Computed values

monoclinic LaSr2SbO6 [P2_1/c]; HSE; calculated band gap 5.52 eV
cubic MoCuCs2Cl6 [Fm-3m]; HSE; calculated band gap 2.69 eV
Ba9V2O8(PO4)4 [P-3m1]; r²SCAN; calculated band gap 4.22 eV
tetragonal In2AuZr [P4/mmm]; r²SCAN; calculated band gap 0.00 eV
rhombohedral MnMgBr6 [R-3]; r2SCAN+rVV10; calculated band gap 0.37 eV
trigonal Ge2Sb2Se3S2 [P-3m1]; HSE; calculated band gap 0.88 eV
tetragonal GaReSi [P4/nmm]; HSE; calculated band gap 0.70 eV
tetragonal GaNi2Zr2Sb [P-4m2]; HSE; calculated band gap 0.13 eV
monoclinic PdNa2F4 [P2_1/c]; HSE; calculated band gap 3.40 eV
orthorhombic AlHgS2 [Amm2]; DD-RSH-CAM with spin-orbit coupling; calculated band gap 2.86 eV
tetragonal V2BaTl4O8 [I4_1/a]; an optimally tuned hybrid with spin-orbit coupling; calculated band gap 3.74 eV
Ti2S3 [R3m]; vdW-DF3-opt2; calculated band gap 0.00 eV